First-principles data

According to GGA-PBEsol, the Cd2SeTe2Zn(010) surface [#44] (6.5 Å film) has a CBM depth below vacuum of 3.94 eV. According to r2SCAN+rVV10, an atomically thin sheet of GaInSeTe [#160] (1 layer) (remark: doubtful) has a CBM depth below vacuum of 4.36 eV. At the r2SCAN+rVV10 level, an atomically thin sheet of BiSb5Te9 [#8] (2 layers) shows a CBM depth below vacuum of 4.32 eV. According to GGA-PBE, a neutral Se-on-Ge antisite defect (next to 2 S and 1 Se) in a sheet of Ge2SSe (32-atom cell) (remark: doubtful) has a CBM depth below vacuum of 3.80 eV. According to GGA-PBEsol, the (11-20) surface of Sc2OSeTe [R3m] (3.7 Å film) has a CBM depth below vacuum of 4.20 eV. According to GGA-PBEsol, the GdNaSSe(11-20) surface [#160] (6.1 Å film) has a CBM depth below vacuum of 3.57 eV. At the LDA level, the (101) surface of Bi2O2Se [I4/mmm] (3.7 Å film) shows a CBM depth below vacuum of 3.84 eV. At the GGA-PBE level, the CaClH(11-20) surface [#194] (7.7 Å film) shows a CBM depth below vacuum of 1.72 eV. At the PBE0@PBE level, an atomically thin sheet of HfSSe [#156] (1 layer) (remark: doubtful: the k-mesh, or the interpolation on it, may be too coarse) shows a CBM depth below vacuum of 4.30 eV. At the GGA-PBEsol level, the B3 BeTe(110) surface (6.0 Å film) shows a CBM depth below vacuum of 4.40 eV. According to HSE06@PBE, a (0001) surface slab of N4Si3 (about 7 Å thick, with As for the outermost N) has a CBM depth below vacuum of 3.85 eV. At the HSEsol level, the vacancy-ordered double perovskite Cl6PdRb2(111) surface (17.1 Å film) shows a CBM depth below vacuum of 5.28 eV. According to HSE06@PBE, an atomically thin sheet of GaTe [#160] (2 layers) (remark: doubtful) has a CBM depth below vacuum of 3.77 eV. At the HSE level, an atomically thin sheet of Bi2S3Sb2Te3 [#8] (1 layer) (remark: doubtful) shows a CBM depth below vacuum of 4.60 eV. According to vdW-DF-C09, the (100) surface of ZrTiO4 [Pmn21] (3.9 Å film) has a CBM depth below vacuum of 3.24 eV. At the GGA-PBE level, the chalcopyrite CuGaSe2(110) surface (7.9 Å film) shows a CBM depth below vacuum of 3.94 eV. In experiments on CuGaSe2 (I-42d), the electron affinity is 4 eV. At the PBE+D3(BJ) level, an atomically thin sheet of 1T-HfSe2 (3 layers) shows a CBM depth below vacuum of 5.06 eV. According to PW91, a (001) surface slab of Al2O7Si2 (about 9 Å thick (on the ordered crystal's own axes), with Ga for the outermost Al) has a CBM depth below vacuum of 2.65 eV. At the GGA-PBE level, the CuPt-ordered AlAs2Ga(11-20) surface (4.1 Å film) shows a CBM depth below vacuum of 3.68 eV. At the GGA-PBEsol level, a (11-20) film of Al4C2Si (about 7 Å thick (on the ordered crystal's own axes), with Ge for the outermost Si) shows a CBM depth below vacuum of 3.93 eV. According to LDA, the (0001) surface of α-quartz GeO2 [P3121] (9.4 Å film) has a CBM depth below vacuum of 5.37 eV. At the HSE06@PBE level, the (001) surface of BaLa2ZrO6 [P21/c] (9.0 Å film) shows a CBM depth below vacuum of 1.45 eV. According to PBE+D3(BJ), an atomically thin sheet of OS2Sb2 [#129] (1 layer) has a CBM depth below vacuum of 4.12 eV. According to r²SCAN, the B1 BaTe(110) surface (19.7 Å film) has a CBM depth below vacuum of 2.54 eV. In the lab, BaTe (cubic, Fm-3m) shows an electron affinity of 1.43 eV (298 K). According to LDA, an atomically thin sheet of AsCaTe3 [#148] (3 layers) has a CBM depth below vacuum of 5.16 eV. At the PBE+D3(BJ) level, a sheet of GaGeTe [R-3m] (1 layer) shows a CBM depth below vacuum of 4.10 eV. At the GGA-PBE level, the wurtzite CdTe(11-20) surface [#186] (11.7 Å film) shows a CBM depth below vacuum of 3.96 eV. Experimentally, CdTe (F-43m) has an electron affinity of 4.5 eV (300 K). According to LDA, the Hg2S4SeZn3(010) surface [#44] (5.9 Å film) has a CBM depth below vacuum of 4.31 eV. According to vdW-DF-cx, the Ag3BiIn2O6(010) surface [#12] (15.3 Å film) has a CBM depth below vacuum of 3.48 eV. According to r²SCAN, the CdHgS2(100) surface [#29] (3.6 Å film) has a CBM depth below vacuum of 4.02 eV. At the GGA-PBE level, the Mg3O5Zn2(100) surface [#12] (12.8 Å film) shows a CBM depth below vacuum of 3.67 eV. At the GGA-PBE level, the CsH6KMn(110) surface [#216] (9.0 Å film) shows a CBM depth below vacuum of 3.00 eV.